Simulation summary

[HSE06] barium thulium zinc oxide BaTm2ZnO5 in Pnma (remark: 4f levels left out): calculated minimum direct band gap = 4.73 eV
[HSE06] Sr3TiGe2O9 in P-3m1: calculated energy gap = 4.20 eV
[r²SCAN] Ba3AgSi2O8 in C2/m: mean Ag Bader volume = 14.6 Å³, mean Ba Bader volume = 23.2 Å³, mean Si Bader volume = 2.8 Å³, mean O Bader volume = 15.1 Å³
[r²SCAN+rVV10] thallium copper uranium telluride TlCuUTe4 in P21/m: volume per atom = 29.9 Å³ per atom